{"formula": "Ca5TeSe4", "sg": "Immm", "case": "at 1 GPa", "xc": "r2SCAN meta-GGA", "remark": "without LO-TO splitting", "top zone-centre optical mode [cm-1]": 247}
{"formula": "Ga₂Sc₂AlN₅", "sg": "R3m", "xc": "DFT (PBEsol)", "remark": "without LO-TO splitting", "top zone-centre optical mode [cm-1]": 711}
{"formula": "SrMgAsO4F", "sg": "C2/c", "xc": "r2SCAN meta-GGA", "remark": "without LO-TO splitting", "top zone-centre optical mode [cm-1]": 845}
{"formula": "Cs₂TeBr₃Cl₃", "sg": "Cm", "xc": "r2SCAN meta-GGA", "remark": "without LO-TO splitting", "top zone-centre optical mode [cm-1]": 254}
{"formula": "Au₂AsPSe₈", "sg": "P1", "xc": "r2SCAN+D3(BJ)", "remark": "without LO-TO splitting", "top zone-centre optical mode [cm-1]": 466}
{"formula": "Rb₂AgInF₆", "sg": "Fm-3m", "xc": "WC", "remark": "without LO-TO splitting", "top zone-centre optical mode [cm-1]": 499}
{"formula": "InSn", "sg": "P4/mmm", "case": "at 2 GPa", "xc": "MACE-MPA-0 (machine-learned potential)", "remark": "doubtful: it relaxed to a cell whose proportions differ from the given one's by over 8%; without LO-TO splitting", "top zone-centre optical mode [cm-1]": 114}
{"formula": "RuTeSe", "sg": "Pmn2₁", "xc": "DFT (PBEsol)", "remark": "without LO-TO splitting", "top zone-centre optical mode [cm-1]": 261}
{"formula": "InGa₇Se₆S₂", "sg": "P3m1", "case": "at 1.5 GPa", "xc": "rVV10", "remark": "without LO-TO splitting", "top zone-centre optical mode [cm-1]": 312}
{"formula": "AuGa₂AlAs₄", "sg": "I-42m", "xc": "r2SCAN meta-GGA", "remark": "without LO-TO splitting", "top zone-centre optical mode [cm-1]": 330}
{"formula": "Ag₂Cu₂TiS₄", "sg": "I-42m", "xc": "r2SCAN meta-GGA", "remark": "without LO-TO splitting", "top zone-centre optical mode [cm-1]": 426}
{"formula": "TiMnGa", "sg": "I4mm", "case": "on the lattice of VMnGa", "xc": "r2SCAN meta-GGA", "remark": "without LO-TO splitting", "top zone-centre optical mode [cm-1]": 358}
{"formula": "Ba₂MgIn₃", "sg": "Cm", "xc": "r2SCAN meta-GGA", "remark": "without LO-TO splitting", "top zone-centre optical mode [cm-1]": 214}
{"formula": "Ca₂RhZn₃", "sg": "R-3m", "xc": "HSE06 hybrid DFT", "remark": "without LO-TO splitting", "top zone-centre optical mode [cm-1]": 212}
{"formula": "Na₂In₂OSe₃", "sg": "C2", "xc": "HSE06 hybrid DFT", "remark": "without LO-TO splitting", "top zone-centre optical mode [cm-1]": 535}
{"formula": "BaCrF₆", "sg": "R-3m", "case": "+1% biaxial strain in the (0001) plane", "xc": "r2SCAN meta-GGA", "remark": "without LO-TO splitting", "top zone-centre optical mode [cm-1]": 612}
{"formula": "K2CdBr2Cl2", "sg": "C2/m", "case": "-2.25% biaxial strain in the (001) plane", "xc": "PET-OMAD-S (machine-learned potential)", "remark": "without LO-TO splitting", "top zone-centre optical mode [cm-1]": 220}
{"formula": "CsFeF₆", "sg": "R-3m", "case": "on the lattice of CsOsF6", "xc": "DFT (PBEsol)", "remark": "without LO-TO splitting", "top zone-centre optical mode [cm-1]": 664}
{"formula": "Sn₂PbGeSe₈", "sg": "P2/m", "case": "+3% shear strain between [100] and [010]", "xc": "rVV10", "remark": "without LO-TO splitting", "top zone-centre optical mode [cm-1]": 182}
{"formula": "Re₃Si₄", "sg": "I4/mmm", "case": "on the lattice of Mn3Si4", "xc": "DFT (PBEsol)", "remark": "without LO-TO splitting", "top zone-centre optical mode [cm-1]": 554}
{"formula": "cobalt mononitride (CoN)", "sg": "F-43m", "xc": "HSE06 hybrid DFT", "remark": "without LO-TO splitting", "top zone-centre optical mode [cm-1]": 683}
{"formula": "TaNb₂Cr₂Mo", "sg": "Cmmm", "xc": "CHGNet 0.3.0 (machine-learned potential)", "remark": "without LO-TO splitting", "top zone-centre optical mode [cm-1]": 254}
{"formula": "BaSrRhNiO₆", "sg": "F-43m", "xc": "HSE06 hybrid DFT", "remark": "without LO-TO splitting", "top zone-centre optical mode [cm-1]": 729}
{"formula": "InAlSb₂", "sg": "P3m1", "case": "-0.75% biaxial strain in the (0001) plane", "xc": "r2SCAN meta-GGA", "remark": "without LO-TO splitting", "top zone-centre optical mode [cm-1]": 311}
{"formula": "Cd₂Zn₄Se₄STe", "sg": "P1", "xc": "r2SCAN meta-GGA", "remark": "without LO-TO splitting", "top zone-centre optical mode [cm-1]": 301}
{"formula": "BaIrRhP₂", "sg": "I-4m2", "xc": "PET-OMat-S (machine-learned potential)", "remark": "without LO-TO splitting", "top zone-centre optical mode [cm-1]": 371}
{"formula": "LaLuSbTe", "sg": "R3m", "xc": "DFT (PBEsol)", "remark": "without LO-TO splitting", "top zone-centre optical mode [cm-1]": 157}
{"formula": "ScHfRhZn", "sg": "P4mm", "xc": "PET-OMAD-S (machine-learned potential)", "remark": "without LO-TO splitting", "top zone-centre optical mode [cm-1]": 236}
{"formula": "MgAg₂Sn", "sg": "P4/mmm", "xc": "HISS", "remark": "without LO-TO splitting", "top zone-centre optical mode [cm-1]": 222}
{"formula": "GeSnS₂", "sg": "Amm2", "xc": "DFT-LDA", "remark": "without LO-TO splitting", "top zone-centre optical mode [cm-1]": 287}
{"formula": "germanium diselenide (GeSe₂)", "sg": "I4/mcm", "xc": "SevenNet-l3i5 (machine-learned potential)", "remark": "without LO-TO splitting", "top zone-centre optical mode [cm-1]": 263}
{"formula": "AgAu₂PSe₄", "sg": "I222", "case": "at 1.5 GPa", "xc": "DFT (PBEsol)", "remark": "without LO-TO splitting", "top zone-centre optical mode [cm-1]": 401}